Computed values

Compound & Space group & Case & Theory & Remark & Result \\
\hline
Al19In4GeAs4Sb20 & P3m1, No. 156 & - & r2SCAN+D3(BJ) & doubtful: the moment doesn't fit the electron count, so bands are partly filled on this k-mesh & maximum local spin moment 0.087 μB \\
NiF3 & - & thin film exposing the (11-20) face, about 10 Å thick, with Br for the outermost F & HSE03 & - & maximum local spin moment 1.713 μB \\
MnKF3(100) slab & P21/m, No. 11 & 8.8 Å film & LDA+U & not the ground state & maximum local spin moment 4.657 μB \\
InMnCsCl6(11-20) slab & P312, No. 149 & 6.5 Å film & r2SCAN+rVV10 & - & maximum local spin moment 4.415 μB \\
PtVSe4 & C2/m, No. 12 & - & HSE06+D3(BJ) & - & maximum local spin moment 1.325 μB \\
CdZn5O6 & C222 & N substituting for O (next to 1 Cd and 3 Zn), 1 in 12 & r2SCAN & doubtful: two programs disagree under PBEsol & maximum local spin moment 0.549 μB \\
Y3NdS6(010) slab & P21/m, No. 11 & 3.9 Å film & PBEsol & - & maximum local spin moment 3.038 μB \\
H4FeO2Br2 & C2/m & - & PBEsol & - & maximum local spin moment 3.368 μB \\
Cr5S8 & C2/m, No. 12 & neutral Cr-site vacancy (site 3 of 3), 26-atom cell & HSE06 & not the ground state & maximum local spin moment 2.844 μB \\
zinc-blende GaSb & F-43m & Mn substituting for Ga, 1 in 16 & r2SCAN+rVV10 & - & maximum local spin moment 4.197 μB \\
MgV4S8 & F-43m & (001) surface, 4.9 Å film & HSE06 & doubtful: the cells may be in different spin or electronic states, so their differences needn't come from the stated change & maximum local spin moment 1.611 μB \\
V3SrO8(100) slab & C2/m, No. 12 & 8.6 Å film & r2SCAN & - & maximum local spin moment 0.599 μB \\
NaRuPb2O6 & P21/c & (001) surface, 4.0 Å film & HSE06 & - & maximum local spin moment 0.503 μB \\
NiCoY2O6 & R-3, No. 148 & - & r2SCAN+rVV10 & - & maximum local spin moment 1.484 μB \\
NbLaSr2N4 & Pmn21, No. 31 & neutral Nb-site vacancy, 32-atom cell & PBEsol & doubtful: differences from other cells or methods may come from unequal k-meshes, smearings or other settings & maximum local spin moment 1.167 μB \\
CoAlF6 & R-3 & (10-10) surface, 4.3 Å film & r2SCAN & - & maximum local spin moment 3.173 μB \\
H4CuBO4Cl & P4/n & - & PBEsol+SOC & - & maximum local spin moment 0.659 μB; maximum absolute site-resolved orbital moment m_orb 0.120 μB \\
wolframite-type TaScO4 & - & Mo substituting for Ta, 1 in 4 & r2SCAN & doubtful & maximum local spin moment 0.569 μB \\
MnSe2O5(001) slab & C2/c, No. 15 & 7.6 Å film & HSE06 & - & maximum local spin moment 4.445 μB \\
PuCl3 & P63/m, No. 176 & - & MVS & - & maximum local spin moment 4.959 μB \\
MnBaS2O8 & P321, No. 150 & - & r2SCAN+rVV10 & - & maximum local spin moment 4.433 μB \\
Mn2CrSrF8(100) slab & Cmmm, No. 65 & 10.5 Å film & AM05 & not the ground state & maximum local spin moment 4.689 μB \\
AlFeSr2O6 & P4/mmm, No. 123 & - & r2SCAN+rVV10 & - & maximum local spin moment 2.870 μB \\
IrBaSbO6 & P312, No. 149 & - & mBEEF & - & maximum local spin moment 1.144 μB \\
AmOCl & P4/nmm, No. 129 & - & HSE06 & - & maximum local spin moment 5.380 μB \\
VSe2 & P-6m2, No. 187 & atomically thin sheet, 2 layers & r2SCAN+D3(BJ) & - & maximum local spin moment 1.107 μB \\
Ba4Sr4Ge4AsSe15 & Cm & - & LAK & - & maximum local spin moment 0.358 μB \\
Si31Cl & R3m, No. 160 & - & MS0 & doubtful: the moment doesn't fit the electron count, so bands are partly filled on this k-mesh & maximum local spin moment 0.044 μB \\
MnLiCs2H6 & P-3m1, No. 164 & - & r2SCAN & - & maximum local spin moment 2.083 μB \\
MnInF3(100) slab & C2/m, No. 12 & 10.8 Å film & r2SCAN+rVV10 & not the ground state & maximum local spin moment 4.359 μB \\
Al2AgMn(110) slab & P4/mmm, No. 123 & 5.9 Å film & LDA & - & maximum local spin moment 3.280 μB \\
GaAlS2Se & Cm & neutral Al vacancy, 30-atom cell & r2SCAN & - & maximum local spin moment 0.133 μB \\